Compound & Space group & Functional & Calculated energy band gap [eV] \\
\hline
ordered K$_{0.5}$Rb$_{1.5}$NaIrBr$_{6}$ & Cm & DFT (PBEsol) & 1.65 \\
ScSiSe$_{3}$ & R$\bar{3}$ & vdW-DF-cx & 1.25 \\